C vacancy with added 3 H near the interface of nitrided SiO2 on the polar faces of 4H-SiC, 3.8 Å into the 4H-SiC from interface 1, the Si face, (0001), of 4H-SiC against nitrided SiO2 by TASK (remark: one site in one model; the same calculation in HSE06 missed its lab check) → thermodynamic transition level ε(+1/0) relative to the 4H-SiC valence band maximum 1.89 eV, thermodynamic transition level ε(0/-1) relative to the 4H-SiC valence band maximum 2.28 eV